Simulation summary

Crystal  Space group  Theory  Calculated band-gap energy [eV]
C₃Na₂O₉Tl₄  Cm, No. 8  HSE  4.06